Q: What does revPBE give for the NbC (110) surface (F-43m, No. 216) (film thickness 6.8 Å)?
A: The work function is 3.76 eV.
Experimentally, NbC (Fm-3m) has a work function of 4.02 eV (298 K).

Q: What does GGA-PBE give for the (100) surface of gamma-TiCu (P4/nmm) (7.8 Å film)?
A: The work function is 3.55 eV.

Q: What does GGA-PBEsol give for the RuCoAl2 (110) surface (P4/mmm, No. 123) (film thickness 6.2 Å)?
A: The work function is 4.88 eV.

Q: What does DFT-LDA give for the TaWO4 (010) surface (Cmmm, No. 65) (film thickness 10.7 Å)?
A: The work function is 4.94 eV.

Task: estimate the GGA-PBEsol result for the MoReS2Te2 (110) surface (Imm2, No. 44) (film thickness 15.0 Å).
Answer: work function 4.75 eV

Task: estimate the GGA-PBEsol result for a (10-10) film of AuS (about 10 Å thick).
Answer: work function 5.65 eV

Task: estimate the GGA-PBEsol result for the CoNiSi2 (110) surface (Pmm2, No. 25) (film thickness 6.5 Å).
Answer: work function 4.91 eV

Q: What does DFT-LDA give for a sheet of TaTe2?
A: The work function is 4.68 eV.

Q: What does GGA-PBEsol give for the (100) surface of HfNiGe2 (Pmn21) (7.8 Å film)?
A: The work function is 4.25 eV.

Q: What does GGA-PBEsol give for the MgIr2Si (110) surface (Fm-3m, No. 225) (film thickness 4.2 Å)?
A: The work function is 4.45 eV.

Task: estimate the GGA-PBE result for the AgAl3 (100) surface (C2/m, No. 12) (film thickness 4.8 Å).
Answer: work function 4.29 eV

Q: What does rVV10 give for a sheet of WReS3Te (P2_1/m, No. 11) (1-layer) (remark: doubtful)?
A: The work function is 4.88 eV.

Task: estimate the GGA-PBEsol result for the Ni2AuAlSb2 (11-20) surface (R3m, No. 160) (film thickness 4.2 Å).
Answer: work function 4.71 eV

Task: estimate the BLYP result for the (110) surface of CoPt2Ni (Pmmm) (4.3 Å film).
Answer: work function 4.77 eV

Task: estimate the GGA-PBE result for the (11-20) surface of FeNi (R-3m) (6.3 Å film).
Answer: work function 4.23 eV

Q: What does GGA-PBE give for the Hf3NbC4 (11-20) surface (R-3m, No. 166) (film thickness 4.9 Å)?
A: The work function is 3.70 eV.

Task: estimate the r²SCAN result for the CaB6 (110) surface (Pm-3m, No. 221) (film thickness 5.8 Å) (remark: doubtful).
Answer: work function 5.14 eV
In the lab, CaB6 (Pm-3m) shows a work function of 2.9 eV (effective Richardson value, thermionic emission).

Task: estimate the GGA-PBEsol result for the Sr2Pt2Cd (100) surface (Immm, No. 71) (film thickness 6.8 Å).
Answer: work function 3.26 eV

Q: What does PBE+D3(BJ) give for a sheet of HfSnS2Se2 (Pm, No. 6) (1-layer) (remark: doubtful)?
A: The work function is 5.82 eV.

Task: estimate the GGA-PBEsol result for the TiNbC (11-20) surface (P3m1, No. 156) (film thickness 4.6 Å).
Answer: work function 3.52 eV

Q: What does GGA-PBEsol give for the HfTiSi2 (010) surface (Pmc2_1, No. 26) (film thickness 15.4 Å)?
A: The work function is 4.00 eV.

Q: What does r²SCAN give for the (10-10) surface of ZrN (P63/mmc) (8.2 Å film)?
A: The work function is 3.61 eV.
In the lab, ZrN (Fm-3m) shows a work function of 3.9 eV.

Q: What does r²SCAN give for the (010) surface of Nb2As3P (Cm) (10.0 Å film)?
A: The work function is 4.49 eV.

Task: estimate the optB86b-vdW result for the WPb2 (0001) surface (P6_222, No. 180) (film thickness 5.1 Å).
Answer: work function 4.14 eV